Computed values

## solid Mo(dmamp)2(NtBu)2, molecular solid, P-1, 2 f.u. per primitive cell, assumed isostructural with the tungsten analogue
PBE0-D4//rev-vdW-DF2 results
remark: the same calculation in rev-vdW-DF2 missed its lab check on differences between like compounds
solid-to-gas enthalpy change at 298 K: 101.0 kJ/mol

## solid Rh(C6H8)(C5H4Me) (C6H8 has SMILES C1=CCCC=C1), molecular solid, P21/c, 4 f.u. per primitive cell, assumed isostructural with the iridium analogue
PBE0-D4//rev-vdW-DF2 results
remark: the same calculation in rev-vdW-DF2 missed its lab check on differences between like compounds
solid-to-gas enthalpy change at 298 K: 86.5 kJ/mol